C4NbSi2Ta (space group P3m1, No. 156) (uniaxial strain ε = -0.8% along [11-20]) was studied in BEEF-vdW, where its mean density of states in a window of roughly ±0.2 eV centred on EF equals 0.393 states/eV per atom, its strain energy Es equals 0.849 meV/atom and its uniaxial stress (tension positive) equals -2.607 GPa.
Within HISS, FeCu4S4 (space group I-42m) (+3% uniaxial strain along [001], other dimensions held) is found to have a mean density of states in a window of roughly ±0.2 eV centred on EF of 0.274 states/eV per atom, a spin polarization near EF of 88.47 %, a maximum spin magnetic moment on a single atom of 3.719 Bohr magnetons, a strain energy Es of 4.622 meV/atom and a uniaxial stress (tension positive) of 2.792 GPa.
ZrTa2Mo (space group P4/mmm) was studied in r2SCAN, where its mean density of states in a window of roughly ±0.2 eV centred on EF equals 1.177 states/eV per atom, its average electron speed at the Fermi level equals 3.930 10⁵ m/s, its Drude plasma energy ħω_p averaged over directions equals 5.800 eV, its intraband plasma energy for polarisation parallel to the basal plane equals 6.172 eV, its ħω_p,c equals 4.971 eV and its direction-averaged ρλ equals 7.249 10⁻¹⁶ Ω m².
Within r2SCAN, the V-Mn-Ir-Pt compound VMnIrPt (space group Pmmm, No. 47) (remark: doubtful) is found to have a mean density of states in a window of roughly ±0.2 eV centred on EF of 0.832 states/eV per atom, an average electron speed at the Fermi level of 3.208 10⁵ m/s, a spin polarization near EF of -25.32 %, an arithmetic mean of the Voigt and Reuss shear moduli of 111.6 GPa, a Young's modulus (Voigt–Reuss–Hill average) of 282.7 GPa and a maximum spin magnetic moment on a single atom of 3.644 Bohr magnetons.
Sc2SeTe (space group R3m, No. 160) was studied in r²SCAN-L, where its mean density of states in a window of roughly ±0.2 eV centred on EF equals 0.304 states/eV per atom, its average electron speed at the Fermi level equals 2.367 10⁵ m/s and its energy per atom referenced to the P63/mmc structure equals 40.10 meV/atom.
Within PBEsol, TaTiN (space group P4/nmm) is found to have a mean density of states in a window of roughly ±0.2 eV centred on EF of 1.025 states/eV per atom.
Ag2AuCu (space group P4/mmm) was studied in LDA, where its mean density of states in a window of roughly ±0.2 eV centred on EF equals 0.257 states/eV per atom and its average electron speed at the Fermi level equals 10.29 10⁵ m/s.
Within LDA, the Mg-Au-Cu compound Mg4AuCu3 (space group P4/mmm, No. 123) is found to have a mean density of states in a window of roughly ±0.2 eV centred on EF of 0.282 states/eV per atom.
Within LDA, Ta2Mo3VC3 (tantalum molybdenum vanadium carbide) (space group P3m1, No. 156) is found to have a mean density of states in a window of roughly ±0.2 eV centred on EF of 0.451 states/eV per atom.
Within HSE06, LaNiCuSi (lanthanum nickel copper silicide) (space group P-6m2, No. 187) (at the lattice parameters of SrNiCuSi) is found to have a mean density of states in a window of roughly ±0.2 eV centred on EF of 0.531 states/eV per atom.
Within LDA, BaIrRhO6 (barium iridium rhodium oxide) (space group P312, No. 149) (uniaxial strain ε = +1% along [0001]) is found to have a mean density of states in a window of roughly ±0.2 eV centred on EF of 0.677 states/eV per atom, a strain energy Es of 0.345 meV/atom and a uniaxial stress (tension positive) of 0.720 GPa.
Within HSEsol, In4NP3 (space group R3m, No. 160) (under biaxial strain of +3% in the (0001) plane) (remark: doubtful: the average over energy may be far from the value at the Fermi level itself, and can even change the other way) is found to have a mean density of states in a window of roughly ±0.2 eV centred on EF of 0.029 states/eV per atom.